Relaxed structures from a DFT study of a regular Ge-Ge bond near the interface of GeO2 on Ge(001) (model 2)

They can include metastable forms and reference structures, such as a clean host or a free molecule. Learned potentials proposed many of the starting structures, and made any amorphous part.

A reaction's end (Ge124H5O64, charge +1), relaxed in r2SCAN:
193
Lattice="11.3532 0 0 0 11.3532 0 -0.3471 0.6245 28.2975" pbc="T T T"
O 11.11 2.528 0.049
Ge 4.57 4.319 0.085
O 6.177 8.17 0.078
Ge 7.635 1.671 0.168
O 0.675 8.401 0.164
O 3.949 9.766 0.313
O 9.866 10.175 0.859
O 9.535 4.506 1.018
Ge 5.195 8.959 1.313
Ge 2.909 5.691 1.425
Ge 5.857 2.829 1.535
Ge 11.071 9.022 1.529
Ge 8.393 5.723 1.637
Ge 8.708 11.342 1.61
Ge 2.239 0.758 1.739
Ge 0.372 2.446 1.724
Ge 1.366 4.408 2.838
Ge 4.125 7.281 2.836
Ge 9.81 7.318 2.836
Ge 6.905 10.147 2.79
Ge 4.189 1.642 2.941
Ge 1.29 10.228 2.994
Ge 9.92 1.507 3.1
Ge 6.965 4.385 3.064
Ge 11.257 5.86 4.228
Ge 5.576 0.176 4.326
Ge 2.719 8.696 4.289
Ge 8.32 8.686 4.251
Ge 8.457 2.994 4.401
Ge 2.801 3.103 4.362
Ge 5.546 5.91 4.35
Ge 11.262 0.135 4.554
Ge 9.889 4.45 5.745
Ge 1.291 7.274 5.714
Ge 4.163 10.095 5.738
Ge 1.389 1.636 5.793
Ge 6.987 1.59 5.776
Ge 4.15 4.504 5.809
Ge 7.002 7.284 5.764
Ge 9.743 10.056 5.783
Ge 2.773 0.185 7.177
Ge 8.39 0.165 7.2
Ge -0.055 3.041 7.19
Ge 5.582 3.047 7.176
Ge 2.707 5.895 7.195
Ge 8.44 5.855 7.153
Ge 5.578 8.697 7.18
Ge 11.207 8.658 7.164
Ge 1.299 10.121 8.548
Ge 4.169 1.617 8.602
Ge 9.848 1.599 8.58
Ge 1.324 4.455 8.638
Ge 7.011 4.455 8.588
Ge 9.833 7.244 8.619
Ge 4.157 7.287 8.605
Ge 6.983 10.12 8.624
Ge 2.753 3.028 10.042
Ge 8.431 3.03 9.985
Ge 5.58 5.855 10.026
Ge 2.723 8.724 9.97
Ge 8.4 8.668 10.012
Ge -0.084 11.539 10.013
Ge 5.583 11.571 10.018
Ge -0.103 5.848 10.056
Ge 6.998 1.659 11.423
Ge 1.347 7.3 11.409
Ge 4.141 10.141 11.38
Ge 9.841 10.082 11.402
Ge 1.331 1.608 11.467
Ge 4.175 4.439 11.484
Ge 9.819 4.414 11.453
Ge 6.977 7.28 11.468
Ge 8.382 11.512 12.743
Ge -0.082 8.672 12.834
Ge 5.509 8.73 12.822
Ge -0.098 3.028 12.889
Ge 5.61 3.047 12.935
Ge 8.397 5.83 12.869
Ge 2.763 5.918 12.854
Ge 2.794 11.539 12.853
Ge 9.781 1.515 14.177
Ge 9.896 7.202 14.247
Ge 1.392 10.068 14.219
Ge 6.943 10.168 14.185
Ge 4.224 1.548 14.334
Ge 1.328 4.532 14.262
Ge 4.133 7.348 14.338
Ge 6.997 4.488 14.411
Ge 8.268 8.565 15.418
Ge -0.053 11.49 15.514
Ge 8.412 2.92 15.62
Ge 2.802 3.103 15.55
Ge -0.106 5.858 15.812
Ge 5.847 6.297 15.769
Ge 2.684 8.698 15.815
Ge 5.649 11.475 15.826
O 7.088 7.486 16.179
H 3.626 3.947 16.534
Ge 1.177 1.808 16.759
O 8.863 9.344 16.882
Ge 10.101 4.005 16.966
Ge 7.106 1.59 17.163
Ge 1.079 7.454 17.298
Ge 4.098 10.111 17.256
Ge 10.409 10.07 17.273
O 5.219 6.193 17.445
O 0.059 2.943 17.567
O 0.068 8.772 17.942
O 5.971 2.718 18.052
Ge 2.544 0.517 18.321
O 9.183 4.214 18.471
O 4.57 8.925 18.519
O 10.018 11.219 18.549
O 1.714 6.56 18.72
Ge 5.305 7.348 18.772
Ge 8.384 0.443 18.905
O 7.303 10.394 18.969
O 3.38 2.203 19.123
Ge 5.144 2.452 19.546
H 2.783 2.923 19.456
O 1.638 11.027 19.543
O 6.814 7.719 19.597
O 4.432 6.386 19.971
Ge 9.832 4.208 20.084
O 5.471 0.865 20.161
H 8.486 1.175 20.242
O 10.813 5.653 20.248
Ge 1.205 5.82 20.225
Ge 7.282 9.259 20.28
O 1.86 4.143 20.436
O 10.781 2.792 20.516
O 5.267 3.683 20.728
O 8.853 9.068 20.986
O 8.411 4.037 21.063
Ge 5.104 5.361 21.21
Ge 1.087 11.24 21.194
Ge 0.887 3.013 21.449
O 10.735 11.054 21.387
O 1.699 1.487 21.594
O 1.588 6.764 21.638
O 6.312 9.967 21.582
Ge 5.675 11.571 21.787
O 6.582 5.932 21.913
O 1.809 9.912 22.029
Ge 9.725 9.921 22.25
O 3.974 8.251 22.332
Ge 7.904 4.932 22.466
O 3.901 5.35 22.468
O 6.479 1.489 22.644
O 4.175 11.283 22.614
Ge 2.986 6.817 22.686
Ge 3.325 9.792 22.86
O 0.541 3.679 23.005
O 9.277 5.875 22.962
O 10.414 8.589 23.132
O 8.742 10.94 23.277
O 7.406 3.905 23.768
Ge 9.387 7.368 23.859
O 7.735 7.96 23.989
Ge 6.692 2.368 24.144
O 0.6 11.083 24.191
O 2.622 6.917 24.39
H 1.277 10.406 24.368
O 2.965 9.701 24.583
Ge 0.902 3.294 24.683
O 2.532 2.676 24.769
Ge 8.44 11.214 24.981
O 7.832 1.496 25.131
O 5.295 2.774 25.086
O 10.275 7.112 25.319
O 5.114 8.099 25.302
O -0.179 2.126 25.402
O 0.708 4.827 25.448
Ge 3.364 8.171 25.385
Ge 6.82 8.48 25.398
O 7.116 10.205 25.548
Ge 0.091 11.77 25.713
Ge 3.8 2.721 25.966
O 9.834 11.117 26.039
Ge 10.771 5.71 26.213
O 9.358 4.718 26.519
O 7.53 7.552 26.693
O 2.55 8.114 26.905
O 3.841 1.278 26.963
O 3.506 4.123 26.974
O 1.255 11.359 26.953
H 6.622 1.81 27.191
O 5.337 6.092 27.626
O 0.142 6.367 27.647
Ge 2.658 11.776 27.968
Ge 9.156 3.872 28.053
Ge 6.599 7.219 28.145
Ge 1.316 7.605 28.087

A reaction's end (Ge124H5O64, charge +1), relaxed in HSE06:
193
Lattice="11.3532 0 0 0 11.3532 0 -0.3471 0.6245 28.2975" pbc="T T T"
O 11.114 2.515 0.088
Ge 4.583 4.313 0.1
O 6.221 8.163 0.142
Ge 7.645 1.673 0.191
O 0.692 8.391 0.21
O 3.997 9.799 0.343
O 9.858 10.16 0.893
O 9.54 4.491 1.055
Ge 5.214 8.96 1.339
Ge 2.913 5.687 1.416
Ge 11.072 9.019 1.549
Ge 5.867 2.826 1.553
Ge 8.71 11.337 1.626
Ge 8.407 5.717 1.653
Ge 2.254 0.753 1.76
Ge 0.384 2.436 1.752
Ge 1.378 4.407 2.842
Ge 4.123 7.277 2.838
Ge 6.91 10.146 2.809
Ge 9.816 7.315 2.852
Ge 4.2 1.641 2.957
Ge 1.292 10.225 3.007
Ge 9.924 1.498 3.117
Ge 6.971 4.386 3.077
Ge 11.267 5.855 4.232
Ge 5.583 0.174 4.339
Ge 2.72 8.689 4.292
Ge 8.325 8.684 4.26
Ge 8.46 2.99 4.408
Ge 2.811 3.103 4.366
Ge 5.546 5.91 4.353
Ge 11.268 0.128 4.568
Ge 9.897 4.445 5.743
Ge 1.297 7.266 5.719
Ge 4.169 10.084 5.736
Ge 1.399 1.633 5.791
Ge 6.995 1.585 5.784
Ge 4.159 4.5 5.814
Ge 7.006 7.28 5.763
Ge 9.748 10.046 5.79
Ge 8.446 5.849 7.144
Ge 2.782 0.175 7.167
Ge -0.048 3.035 7.183
Ge 5.586 3.039 7.179
Ge 2.714 5.888 7.195
Ge 11.213 8.65 7.166
Ge 5.584 8.691 7.178
Ge 8.397 11.511 7.201
Ge 1.31 10.116 8.539
Ge 4.173 1.601 8.597
Ge 9.858 1.593 8.571
Ge 1.331 4.444 8.63
Ge 7.021 4.452 8.578
Ge 9.836 7.234 8.614
Ge 4.165 7.279 8.601
Ge 6.988 10.111 8.62
Ge 2.752 3.009 10.029
Ge 8.441 3.026 9.967
Ge -0.097 5.837 10.042
Ge 5.587 5.845 10.015
Ge 2.73 8.717 9.96
Ge 8.403 8.658 10.004
Ge -0.07 11.534 9.998
Ge 5.589 11.558 10.014
Ge 7.004 1.66 11.4
Ge 9.834 4.4 11.438
Ge 1.349 7.291 11.39
Ge 4.151 10.121 11.376
Ge 9.855 10.078 11.375
Ge 1.332 1.599 11.466
Ge 4.179 4.417 11.456
Ge 6.98 7.269 11.46
Ge 8.409 11.525 12.702
Ge 8.41 5.814 12.841
Ge 2.761 5.887 12.814
Ge -0.08 8.664 12.809
Ge 5.51 8.707 12.827
Ge 2.803 11.525 12.838
Ge -0.097 3.02 12.893
Ge 5.611 3.035 12.913
Ge 6.984 10.171 14.126
Ge 9.777 1.51 14.18
Ge 9.9 7.192 14.218
Ge 1.395 10.053 14.193
Ge 4.23 1.535 14.316
Ge 1.336 4.53 14.254
Ge 4.132 7.276 14.314
Ge 7.013 4.469 14.374
Ge 8.277 8.564 15.378
Ge 2.825 3.105 15.54
Ge -0.062 11.459 15.496
Ge 8.384 2.905 15.627
Ge 5.876 6.248 15.74
Ge -0.111 5.863 15.793
Ge 2.628 8.595 15.757
Ge 5.731 11.501 15.767
O 7.018 7.547 16.08
H 3.634 3.921 16.556
Ge 1.136 1.834 16.678
Ge 10.065 4.035 16.939
O 8.876 9.3 16.853
Ge 4.3 9.854 16.994
Ge 7.068 1.623 17.224
Ge 1.035 7.448 17.328
Ge 10.384 10.075 17.265
O 5.38 6.075 17.443
O 0.015 2.95 17.471
O 0.072 8.81 17.923
H 3.458 11.1 17.859
O 5.877 2.692 18.047
O 4.702 8.8 18.343
Ge 2.359 0.87 18.521
O 9.206 4.292 18.456
O 9.978 11.256 18.492
O 1.653 6.612 18.761
Ge 5.418 7.246 18.751
Ge 8.354 0.44 18.933
O 7.322 10.363 18.961
O 3.322 2.163 19.193
Ge 5.015 2.418 19.538
O 6.876 7.694 19.609
O 1.568 11.13 19.595
O 4.479 6.371 19.94
Ge 9.825 4.286 20.081
O 5.557 0.89 20.175
H 8.495 1.147 20.275
O 10.743 5.765 20.265
Ge 1.132 5.93 20.295
Ge 7.298 9.248 20.287
O 10.811 2.896 20.485
O 1.809 4.325 20.588
O 5.245 3.658 20.708
O 8.402 4.067 21.037
O 8.867 9.113 20.995
Ge 5.05 5.311 21.201
Ge 1.065 11.311 21.27
Ge 0.889 3.107 21.469
O 10.722 11.08 21.454
O 6.316 9.965 21.561
O 1.649 1.558 21.659
O 1.561 6.931 21.651
Ge 5.705 11.579 21.782
O 6.513 5.868 21.945
O 1.826 9.984 22.053
O 3.972 8.296 22.349
Ge 9.719 9.929 22.288
O 3.834 5.393 22.437
Ge 7.872 4.914 22.457
O 4.205 11.305 22.607
O 6.524 1.44 22.692
Ge 2.968 6.877 22.681
O 9.222 5.888 22.942
Ge 3.339 9.836 22.872
O 0.456 3.656 23.054
O 10.383 8.576 23.144
O 8.744 10.917 23.34
O 7.447 3.865 23.763
Ge 9.356 7.356 23.858
O 7.715 7.959 24.015
Ge 6.71 2.352 24.164
O 0.621 11.063 24.261
O 2.636 6.957 24.391
H 1.339 10.432 24.438
O 2.994 9.732 24.595
Ge 0.894 3.295 24.704
O 2.537 2.718 24.772
Ge 8.444 11.213 25.034
O 5.298 2.767 25.077
O 7.821 1.484 25.18
O 10.241 7.077 25.309
O 5.112 8.123 25.361
Ge 3.367 8.198 25.393
Ge 6.819 8.48 25.426
O -0.138 2.118 25.467
O 0.702 4.817 25.487
O 7.14 10.191 25.602
Ge 0.103 11.765 25.764
Ge 3.807 2.732 25.959
O 9.844 11.128 26.076
Ge 10.762 5.707 26.223
O 9.366 4.712 26.565
O 7.527 7.545 26.712
O 2.534 8.138 26.902
O 3.824 1.295 26.959
O 3.545 4.122 26.985
O 1.262 11.36 27.008
H 6.63 1.816 27.214
O 0.128 6.399 27.639
O 5.352 6.096 27.678
Ge 2.681 11.781 27.985
Ge 9.173 3.866 28.089
Ge 1.317 7.608 28.082
Ge 6.619 7.215 28.167

A reaction's end (Ge124H5O64, charge +1), relaxed in HSE06:
193
Lattice="11.3532 0 0 0 11.3532 0 -0.3471 0.6245 28.2975" pbc="T T T"
O 11.109 2.522 0.083
Ge 4.575 4.335 0.11
O 6.212 8.182 0.137
Ge 7.644 1.679 0.194
O 0.651 8.359 0.187
O 3.983 9.801 0.341
O 9.848 10.159 0.891
O 9.537 4.518 1.025
Ge 5.203 8.969 1.342
Ge 2.9 5.693 1.433
Ge 11.061 9.013 1.54
Ge 5.86 2.836 1.551
Ge 8.397 5.727 1.646
Ge 8.704 11.338 1.628
Ge 2.241 0.759 1.765
Ge 0.374 2.441 1.75
Ge 4.115 7.287 2.844
Ge 6.899 10.153 2.813
Ge 1.365 4.407 2.852
Ge 9.804 7.319 2.857
Ge 4.191 1.65 2.958
Ge 1.281 10.223 3.002
Ge 9.916 1.503 3.117
Ge 6.966 4.393 3.076
Ge 11.253 5.858 4.238
Ge 5.57 0.182 4.343
Ge 2.709 8.696 4.299
Ge 8.312 8.689 4.265
Ge 8.452 2.995 4.41
Ge 2.799 3.105 4.373
Ge 5.538 5.915 4.355
Ge 11.258 0.128 4.566
Ge 1.285 7.272 5.723
Ge 4.155 10.094 5.744
Ge 1.385 1.633 5.796
Ge 6.984 1.593 5.787
Ge 9.885 4.449 5.752
Ge 4.147 4.507 5.817
Ge 6.994 7.284 5.771
Ge 9.734 10.054 5.795
Ge 2.765 0.181 7.179
Ge 8.384 0.167 7.208
Ge -0.061 3.036 7.191
Ge 5.574 3.046 7.181
Ge 2.701 5.894 7.202
Ge 8.433 5.852 7.154
Ge 5.57 8.696 7.184
Ge 11.198 8.654 7.169
Ge 1.289 10.118 8.546
Ge 4.16 1.614 8.601
Ge 9.842 1.6 8.586
Ge 1.317 4.449 8.637
Ge 7.005 4.454 8.588
Ge 9.824 7.24 8.622
Ge 4.151 7.286 8.609
Ge 6.973 10.119 8.626
Ge 2.743 3.019 10.039
Ge 8.423 3.033 9.987
Ge 5.574 5.849 10.023
Ge 2.71 8.72 9.965
Ge 8.39 8.666 10.01
Ge -0.093 11.532 10.012
Ge 5.571 11.568 10.018
Ge -0.112 5.84 10.053
Ge 6.985 1.659 11.414
Ge 1.34 7.289 11.402
Ge 4.123 10.137 11.374
Ge 9.832 10.076 11.4
Ge 1.32 1.6 11.463
Ge 4.167 4.43 11.473
Ge 9.81 4.416 11.459
Ge 6.967 7.277 11.464
Ge 8.368 11.512 12.73
Ge 2.756 5.902 12.842
Ge -0.09 8.658 12.823
Ge 5.485 8.716 12.808
Ge -0.109 3.019 12.882
Ge 5.596 3.04 12.925
Ge 8.394 5.844 12.875
Ge 2.78 11.532 12.852
Ge 9.767 1.508 14.166
Ge 1.327 4.512 14.247
Ge 1.377 10.047 14.206
Ge 6.921 10.159 14.151
Ge 4.209 1.549 14.325
Ge 9.899 7.208 14.266
Ge 4.119 7.328 14.331
Ge 6.977 4.495 14.39
Ge 8.25 8.583 15.408
Ge -0.063 11.482 15.49
Ge 8.41 2.946 15.593
Ge 2.783 3.088 15.553
Ge -0.095 5.828 15.801
Ge 5.85 6.298 15.76
Ge 2.66 8.663 15.796
Ge 5.6 11.427 15.796
O 7.107 7.467 16.148
H 3.611 3.93 16.535
Ge 1.184 1.756 16.753
O 8.769 9.446 16.861
Ge 10.105 3.989 16.964
Ge 7.072 1.591 17.078
Ge 10.376 10.048 17.229
Ge 4.019 10.102 17.23
Ge 1.061 7.427 17.296
O 5.266 6.212 17.448
O -0.005 2.845 17.509
O -0.04 8.699 17.858
O 6.018 2.639 18.099
Ge 2.578 0.528 18.322
O 9.239 4.243 18.486
O 4.648 8.961 18.477
O 10.001 11.112 18.588
Ge 8.51 0.608 18.82
O 1.681 6.631 18.761
Ge 5.33 7.373 18.759
O 3.379 1.97 19.032
O 7.212 10.588 19.162
H 6.414 11.137 19.428
Ge 5.002 2.348 19.477
O 1.596 11.007 19.488
O 6.855 7.806 19.563
O 4.479 6.425 19.964
Ge 9.911 4.213 20.09
O 5.55 0.822 20.227
H 8.598 1.325 20.163
O 10.814 5.699 20.288
Ge 1.201 5.897 20.281
O 10.923 2.827 20.419
Ge 7.29 9.242 20.409
O 1.914 4.296 20.533
O 5.164 3.609 20.636
O 8.899 9.2 20.964
O 8.543 3.934 21.118
Ge 5.079 5.275 21.129
Ge 1.132 11.275 21.142
Ge 1.009 3.044 21.387
O 10.787 11.108 21.435
O 1.774 1.497 21.557
O 6.61 5.812 21.741
O 1.634 6.866 21.662
O 6.306 9.975 21.652
Ge 5.673 11.59 21.893
O 1.846 9.96 22.001
Ge 9.787 9.979 22.287
Ge 7.919 4.891 22.421
O 3.954 5.371 22.447
O 4.003 8.286 22.375
O 6.487 1.5 22.717
Ge 3.043 6.83 22.689
O 4.193 11.285 22.713
O 9.226 5.914 22.914
Ge 3.309 9.802 22.891
O 0.542 3.585 22.968
O 10.385 8.582 23.115
O 8.777 10.954 23.319
O 7.386 3.938 23.762
Ge 9.35 7.373 23.846
O 7.71 7.98 23.998
Ge 6.71 2.407 24.198
O 0.582 11.008 24.255
O 2.706 6.887 24.399
H 1.285 10.363 24.433
Ge 0.921 3.284 24.641
O 2.915 9.672 24.596
O 2.572 2.736 24.76
Ge 8.462 11.248 25.017
O 7.86 1.528 25.154
O 5.324 2.791 25.152
O 10.222 7.085 25.302
O 5.113 8.18 25.349
O -0.104 2.11 25.42
O 0.666 4.826 25.366
Ge 3.366 8.164 25.404
Ge 6.822 8.512 25.416
O 7.144 10.229 25.557
Ge 0.113 11.76 25.75
Ge 3.803 2.753 25.985
O 9.842 11.157 26.078
Ge 10.761 5.693 26.181
O 9.37 4.697 26.538
O 7.52 7.578 26.705
O 2.541 8.104 26.913
O 3.814 1.309 26.971
O 3.518 4.141 27.003
O 1.266 11.357 26.996
H 6.632 1.815 27.217
O 0.162 6.35 27.594
O 5.337 6.118 27.668
Ge 2.671 11.787 27.993
Ge 9.17 3.876 28.078
Ge 1.304 7.587 28.081
Ge 6.608 7.235 28.161
